Simulation summary

According to r²SCAN, a (10-11) film of LiNbO$_{3}$ (roughly 9 angstroms thick) has an IP of 7.6 eV.
According to GGA-PBE, a sheet of Ge2CrMoTe6 has an IP of 5.0 eV.